{"formula": "Li2ErYSe4", "sg": "P2/m, no. 10", "xc": "r²SCAN", "nearest-neighbour Er–Se distance [Å]": 2.83, "nearest-neighbour Li–Se distance [Å]": 2.83, "nearest-neighbour Y–Se distance [Å]": 2.85}
{"formula": "C6H2N10O10", "sg": "P21/c, no. 14", "xc": "r2SCAN+rVV10", "average Bader volume per C atom [Å³]": 6.7, "average Bader volume per H atom [Å³]": 4.9, "average Bader volume per O atom [Å³]": 15.2, "average Bader volume per N atom [Å³]": 10.7}
{"formula": "CsGaNpBr6", "sg": "P312, no. 149", "xc": "r2SCAN+rVV10", "electron effective mass in the ab plane [m₀]": 34, "c-axis electron effective mass [m₀]": 21}
{"formula": "InNb4Te8", "sg": "Imm2, no. 44", "xc": "r2SCAN+rVV10", "average Bader volume per In atom [Å³]": 23.3, "average Bader volume per Nb atom [Å³]": 16.3, "average Bader volume per Te atom [Å³]": 34.4}
{"formula": "PrCdTl", "sg": "P63/mmc, no. 194", "xc": "r²SCAN", "reflectance trough wavelength [nm]": 460, "R at the reflectance dip [%]": 50}
{"formula": "K3TlPu2S6", "sg": "C2/m, no. 12", "xc": "r2SCAN+rVV10", "formation enthalpy [eV per atom]": -1.58}
{"formula": "V5O6(BO3)", "sg": "Cmc21, no. 36", "xc": "r2SCAN+U", "ΔE_hull [meV per atom]": 83, "density [g/cm^3]": 3.50}
{"formula": "AgHg5O6", "sg": "P-1, no. 2", "xc": "r2SCAN+rVV10", "mean atomic volume [A^3/atom]": 15.4}